Simulation summary

one He atom on free-standing pristine monolayer InSe, at the transition state for passing through; r²SCAN+rVV10; distance from the sheet's mid-plane: 2.11 Å; Bader charge of He: -0.08 e; shortest distance from the guest He to the sheet's In: 2.50 Å; shortest distance from the guest He to the sheet's Se: 2.50 Å; widening of the opening (mean in-plane move of the nearest atoms away from the guest): 0.11 Å; largest displacement of an atom of the sheet: 0.14 Å
one Cr atom on free-standing monolayer 1H-MoSe2 with two Se vacancies, one in each face and as close as they can be, where it lands; r²SCAN+rVV10 (remark: this method missed its lab check); distance from the sheet's mid-plane: 2.16 Å
single Ta atom on freestanding 1T-HfSe2 monolayer with two Se vacancies at nearest sites on opposite faces, at the transition state for passing through; r²SCAN+rVV10; distance from the sheet's mid-plane: 1.07 Å; Bader charge of Ta: 0.12 e; shortest Ta-Hf distance: 2.69 Å; shortest Ta-Se distance: 2.71 Å; deformation energy of the sheet: 1.12 eV
single Pd adatom on suspended single-layer 1H-MoS2 in which one vertical S pair is replaced by O, at the transition state for passing through; r²SCAN+rVV10; distance from the sheet's mid-plane: 0.00 Å; Bader charge of Pd: -0.08 e; Hirshfeld moment of Pd: 0.00 μB; net spin moment: 0 μB; shortest Pd-S distance: 2.27 Å; shortest Pd-Mo distance: 2.31 Å